RPBE predicts that an N adatom on bare W-terminated WC(0001) (coverage 1.14 per nm²) has a shortest bond from adsorbate N to surface W of 2.02 Å.